First-principles data

LaZrCo₂Si₂ (P3̄m1) was studied in MACE-MPA-0 (machine-learned potential), where its V/N equals 18 Å^3/atom.

Within PET-OMAD-S (machine-learned potential), IrPt2Al2 (P-3m1) is found to have a V/N of 15 Å^3/atom.

MgCdHg₃O₅ (P1) was studied in LDA, where its V/N equals 15 Å^3/atom.

Within AM05, Zr₂N₂Se (P6₃/mmc) (+0.5% isotropic strain within the (0001) plane) is found to have a V/N of 15 Å^3/atom.

Ag₃PdNi (P2/m) (at 4 gigapascals) was studied in PBEsol, where its V/N equals 15 Å^3/atom.

Pt₂Zn₂Si (P3̄m1) was studied in MS1, where its V/N equals 15 Å^3/atom.

Within LAK, CsCl-type PdIn (+0.75% strain applied along the [111] axis) is found to have a V/N of 19 Å^3/atom.

Within PET-OMAD-S (machine-learned potential), InGa₃Al₃N₇ (R3m) is found to have a V/N of 12 Å^3/atom.